First-principles data

Compound & Symmetry & Functional & Result \\
\hline
C1 Hf4 In2 P1 & P$\bar{3}$m1 & r2SCAN meta-GGA & mean atoms-in-molecules (AIM) charge on Hf 1.52 e; mean atoms-in-molecules (AIM) charge on In -0.91 e; mean atoms-in-molecules (AIM) charge on C -2.32 e; mean atoms-in-molecules (AIM) charge on P -1.92 e \\
Bi4 F15 & R$\bar{3}$c & r2SCAN meta-GGA & D(E$_{F}$) 0.24 per eV per atom \\
Ba2 Ga1 In4 Zn3 & P$\bar{4}$m2 & r2SCAN meta-GGA & real part of the dielectric constant at a wavelength of 633 nm -4.1; absorptive part ε$_{2}$ of the complex permittivity for 633 nm light 18 \\
Cs2GaTiBr6 & Immm & r2SCAN+U+rVV10 & avg. Bader vol. (Cs) 39.7 Å3; avg. Bader vol. (Ga) 20.3 Å3; avg. Bader vol. (Ti) 10.4 Å3; avg. Bader vol. (Br) 37.9 Å3 \\
Bi1 Cu1 S3 Sr1 & Pnma & r2SCAN meta-GGA & single-crystal elastic constant C44 32.4 GPa; single-crystal elastic constant C55 32.9 GPa; single-crystal elastic constant C66 29.1 GPa \\
RbZr2(PO4)3 & R-3c & r2SCAN shifted to the HSE06 gap & ordinary-ray index of refraction at a wavelength of 589 nm 1.67; RI at 589 nm (along c) 1.70 \\
Ti8MoSb2 & Immm & r2SCAN meta-GGA & electron occupation of the 3d subshell per titanium atom 3.0; titanium 3d band centre (filled states only, Fermi level at zero) -1.43 eV; electron occupation of the 4d subshell per molybdenum atom 5.5; molybdenum 4d band centre (filled states only, Fermi level at zero) -2.15 eV; electron occupation of the 5s subshell per antimony atom 1.5; antimony 5s band centre (filled states only, Fermi level at zero) -10.75 eV \\
Br1 I1 Mn1 & P2$_{1}$/c & r2SCAN+U+rVV10 & conduction-band mass along the layers 0.95 m₀; density-of-states mass of conduction electrons 5.0 m₀; electron effective density of states (Nc) at 300 K 2.8e+20 per cm³; energy of the next same-spin conduction band above the lowest conduction band 0.00 eV; m$_{h}$ 2.2 m₀; m$_{h}$* (∥ layers) 1.5 m₀ \\
LaIr6Ge3Si & P-6m2 & r2SCAN meta-GGA & average volume per atom 15.7 Å3/atom \\
Ba4 Pd3 & I$\bar{4}$3d & r2SCAN meta-GGA & incompressibility 27 GPa \\
Cl2 I2 Mg1 Rb2 & I4/mmm & r2SCAN + spin-orbit coupling & band gap E$_{g}$ including spin-orbit coupling (r2SCAN) 3.98 eV \\
Al5 In3 O12 & Ia$\bar{3}$d & r2SCAN meta-GGA & bandgap (r2SCAN, SOC not included) 3.26 eV \\
Na1 S3 Tl1 & Cm & r2SCAN+rVV10 & energy above the convex hull 53 meV per atom; crystal binding energy relative to isolated atoms 3.05 eV/atom; ρ$_{calc}$ 4.26 g/cm^3; formation energy E$_{f}$ calculated with spin–orbit coupling (SOC) -0.483 eV/atom \\
TiMnFe2 & P4/mmm & r2SCAN meta-GGA & avg. Bader vol. (Ti) 10.1 Å3; avg. Bader vol. (Mn) 13.0 Å3; avg. Bader vol. (Fe) 14.8 Å3 \\
Te1 Y1 & P6$_{3}$/mmc & r2SCAN+rVV10 & shortest Y–Te bond length 3.01 Å \\
C7 Nb10 & C2/m & r2SCAN meta-GGA & real part of the dielectric constant at a wavelength of 633 nm 4.2; absorptive part ε$_{2}$ of the complex permittivity for 633 nm light 22 \\
Au4 Mn1 & I4/m & r2SCAN meta-GGA & electric field gradient V$_{zz}$ at Mn -0.61 ×10²¹ V/m²; EFG asymmetry parameter η at the Mn site 0.00; modulus of the manganese nuclear quadrupole coupling e²Qq/h 4.89 MHz; maximum manganese nuclear quadrupole resonance (NQR) frequency 1.47 MHz \\
Nb2 V4 W3 & P$\bar{3}$m1 & r2SCAN meta-GGA & real part of the dielectric constant at a wavelength of 633 nm -1.2; absorptive part ε$_{2}$ of the complex permittivity for 633 nm light 26 \\
HfTiPd4 & C2/m & r2SCAN meta-GGA & volume-normalized absorption cross section of a small nanosphere in water (400–700 nm) 9.8 μm²/μm³; volume-normalized absorption cross section of a small nanosphere in water (700–1350 nm) 7.0 μm²/μm³ \\
Fe1 Mg5 O6 & C2/m & r2SCAN+U & electron effective mass m* 15.00 m₀ \\
Ca2 Ge2 Pd3 & Pmma & r2SCAN meta-GGA & free-carrier plasma frequency 3.13 eV; root-mean-square Fermi velocity 4.27 ×10⁵ m/s; bulk resistivity × electron mean free path 23.1 ×10⁻¹⁶ Ω m²; ω$_{p}$,min 1.58 eV; ω$_{p}$,max 4.35 eV; ρ$_{0λ}$ along the best axis 13.5 ×10⁻¹⁶ Ω m² \\
P1 S3 Te4 Y8 & R$\bar{3}$m & r2SCAN+rVV10 & E$_{f}$ -1.92 eV/atom \\
Ca3 K2 O10 Si3 & C2/c & r2SCAN meta-GGA & incompressibility 83 GPa \\
Ba1 F6 Mo1 Na1 & P312 & r2SCAN+U & energy above the convex hull 8 meV per atom; ρ$_{calc}$ 3.94 g/cm^3 \\